Calculated properties

crystal  symmetry  method  remark  highest zone-center phonon frequency [cm-1]
orthorhombic Ni4 Pb1 Sc1  Cmmm, #65  BEEF-vdW  without LO-TO splitting  310